Calculated properties

ZnCl2, free-standing 2D crystal, biaxial in-plane strain ε = -1%; GGA-PBE; lowest zone-centre optic mode frequency (negative when imaginary): 113.0 cm⁻¹
InGaN2 [P-4m2]; GGA-PBEsol; lowest zone-centre optic mode frequency (negative when imaginary): 145.7 cm⁻¹
SbF3 [Fm-3m]; PET-OMAD-S (machine-learned potential); lowest zone-centre optic mode frequency (negative when imaginary): -206.3 cm⁻¹
Sn3SSe2 [P-3m1], under 4.5 GPa pressure; MACE-MPA-0 (machine-learned potential); lowest zone-centre optic mode frequency (negative when imaginary): 65.56 cm⁻¹
WSe2 [P63/mmc], on the lattice of WS2; rVV10; lowest zone-centre optic mode frequency (negative when imaginary): 37.85 cm⁻¹
RbPb2PBr2 [P-6m2], biaxial ε_∥ = -1%, (0001) plane; RPBE; lowest zone-centre optic mode frequency (negative when imaginary): 32.95 cm⁻¹
Mo2SSe2Te [Cm]; PET-OMAD-S+D3(BJ) (machine-learned potential); lowest zone-centre optic mode frequency (negative when imaginary): 33.69 cm⁻¹
GeSSe [C2/m]; LDA; lowest zone-centre optic mode frequency (negative when imaginary): 83.95 cm⁻¹